hydroxylated m-ZrO2(001) at a bridging OH coverage of 7.5 nm⁻², Zr atom (in C6H18N3Zr; bonded to 3 N, and to 3 O of the surface) of the adsorbed product of the step O-H* + Zr(NMe2)4 → O-Zr(NMe2)3* + HNMe2, coverage 0.93 per nm² / r2SCAN ΔSCF on r2SCAN+rVV10 geometries (remark: not checked against measurements; the product may have lower forms; less sure for a transition metal in a compound) / Zr 3d5/2 binding energy shift referenced to Zr bonded to 4 N in gas-phase tetrakis(dimethylamido)zirconium: 0.42 eV / initial-state part of the Zr 3d5/2 shift (relative to Zr bonded to 4 N in gaseous Zr(NMe2)4): 1.27 eV / final-state (screening) part of the Zr 3d5/2 shift (relative to Zr bonded to 4 N in gaseous Zr(NMe2)4): -0.85 eV